Computed values

Calculations on Be2Ge2P3As [C2] with r²SCAN+rVV10+SOC yield a directional harmonic mean hole mass ⟨1/m_h*⟩⁻¹ of 0.238 m₀.
With r2SCAN, we obtain for K3NaS2 [P-4m2] (remark: doubtful: two programs disagree under PBEsol) a directional harmonic mean hole mass ⟨1/m_h*⟩⁻¹ of 3.409 m₀.
Calculations on ordered Cd0.25Zn0.75Se0.5Te0.5 [#160] with SCAN+rVV10 yield a directional harmonic mean hole mass ⟨1/m_h*⟩⁻¹ of 0.232 m₀.
Calculations on BaSr2MgTe4 [#65] with r2SCAN yield a directional harmonic mean hole mass ⟨1/m_h*⟩⁻¹ of 0.385 m₀.
With LDA, we obtain for MgCdHgZnTe4 [Pm] a directional harmonic mean hole mass ⟨1/m_h*⟩⁻¹ of 0.130 m₀.
With AM05, we obtain for ScAuS2 [#160] a directional harmonic mean hole mass ⟨1/m_h*⟩⁻¹ of 0.389 m₀ and a structural energy difference relative to the R-3m form of 101.8 meV atom⁻¹.
With HSE06, we obtain for CaAl2Ge2O8 [#147] (remark: doubtful) a directional harmonic mean hole mass ⟨1/m_h*⟩⁻¹ of 5.018 m₀.
Calculations on CaAg2S2 [#164] with PBEsol yield a directional harmonic mean hole mass ⟨1/m_h*⟩⁻¹ of 0.359 m₀, a VRH shear modulus G of 30.36 GPa, a Young's modulus (Voigt–Reuss–Hill average) of 79.72 GPa, a C11 of 114.2 GPa and a C12 of 55.07 GPa.